| crystal | symmetry | system | experiment | functional | remark | result |
|---|---|---|---|---|---|---|
| C | R-3 | - | C (diamond, Fd-3m): band gap 5.45 eV (undoped) | PBEsol | - | calculated VBM–CBM gap 3.31 eV |
| alpha-aluminum fluoride | - | - | - | PBEsol | - | me* 0.54 m0 |
| W3ZrSi5 | Cm | - | - | r2SCAN | - | average DOS within approximately ±0.2 eV of the Fermi level 0.346 states/eV per atom |
| hexagonal indium nitride | - | - | band gap 0.7 eV (wurtzite, 298 K, approximate) | HSEsol | - | calculated minimum direct band gap 0.507 eV |
| orthorhombic ruthenium diboride | - | uniaxially strained by +1% along [001] | - | SCAN | - | average DOS within approximately ±0.2 eV of the Fermi level 0.198 states/eV per atom |
| SrCaZrTiO6 | P-42c | +1% uniaxial strain along [001] | - | rigid-ion Morse (force field) | - | average volume per atom 12.8 Å³ per atom |
| HfSnS2Se2 | C2 | - | - | PET-OMat-S (machine-learned potential) | without LO-TO splitting | top zone-centre optical mode 352 cm⁻¹ |
| HfTiV2O8 | Cmm2 | uniaxially strained by +1.2% along [100] | - | MACE-MPA-0 (machine-learned potential) | - | ΔE vs. the undeformed cell 1.217 meV/atom; σ (uniaxial, tension positive) 2.954 GPa |